Calculated properties

[AMSET (r²SCAN's bands fitted to HSE06's, with spin-orbit coupling)] Li3ScTi4Co2Ni3Ge5 in C2, temperature: 600, bands: hse06, carriers: holes, doping: 21: hole mobility at 600 K (AMSET) = 14 cm²/(V s), second-best-axis μp at 600 K computed with AMSET = 14 cm²/(V s), ratio of POP to total scattering rate for holes in the pristine crystal at T = 600 K = 94 %, intrinsic hole–polar-phonon scattering rate at 600 K = 70.1 per ps, AMSET-calculated drift mobility μp at a hole density of 10²¹ cm⁻³ and 600 K = 20 cm²/(V s), electrical conductivity at a hole concentration of 10²¹ cm⁻³ and 600 K (AMSET) = 3241 S/cm